Computed values

Q: What does r2SCAN+rVV10 give for Bi2 Fe1 O6 [P4₂/mnm, No. 136]?
A: The net magnetic moment is 0.0 μB/atom.

Q: What does r2SCAN+U give for Dy2 Fe1 N3 [Immm, No. 71] (remark: 4f moments left out)?
A: The net magnetic moment is 0.0 μB/atom.

Q: What does optB86b-vdW give for silicon(II) sulfide [Cmc2₁, No. 36]?
A: The net magnetic moment is 0.0 μB/atom.

Q: What does DFT (r2SCAN) give for Co1 In1 Sc2 [Fm3̄m, No. 225]?
A: The net magnetic moment is 0.0 μB/atom.

Task: estimate the DFT (r2SCAN) result for Rh2CdSi [P4/mmm].
Answer: net magnetic moment 0.0 μB/atom

Q: What does r2SCAN+rVV10 give for Mo1 O6 Sr4 [R3̄c, No. 167]?
A: The net magnetic moment is 0.0 μB/atom.

Q: What does HSEsol give for ordered Mg₀.₂Hg₀.₄Cd₀.₄Te [I4̄m2, No. 119]?
A: The net magnetic moment is 0.0 μB/atom.

Task: estimate the r2SCAN+rVV10 result for Mg1 Te4 Y2 [Imma, No. 74].
Answer: net magnetic moment 0.0 μB/atom

Task: estimate the HSE06+D3 result for Ga3Sb(NO2)4(NO3)16 [I-4].
Answer: net magnetic moment 0.0 μB/atom

Task: estimate the r2SCAN+rVV10 result for Mg4VO5 [R-3m].
Answer: net magnetic moment 0.0 μB/atom

Task: estimate the DFT (r2SCAN) result for Ca2SiN2 [P42/mbc].
Answer: net magnetic moment 0.0 μB/atom

Q: What does DFT (r2SCAN) give for barium rhodate [C2/m, No. 12]?
A: The net magnetic moment is 0.2 μB/atom.